## bare MgO(100), surface O atom (bonded to 4 Mg, and to Si of the adsorbate; 0.3 Å above the adsorbate-free surface's top heavy atom) beside intact adsorbed SiH2I2, coverage 0.71 per nm²
r2SCAN+rVV10 results
shortest O–Mg bond length: 2.23 Å
maximum O–Mg bond length: 2.27 Å
distance from surface O to the bonded Si atom of the adsorbate: 1.69 Å